Simulation summary

SrPbLaTaO<sub>6</sub> [Cm, no. 8]
functional: DFT-HSE06
mean distance from the Pb site to its 5 nearest neighbours: 2.571 Å